Q: What does RPA@r2SCAN give for rhombohedral SrMgO₂ (space group R3̄m, #166)?
A: The enthalpy of formation is -2.84 eV atom⁻¹.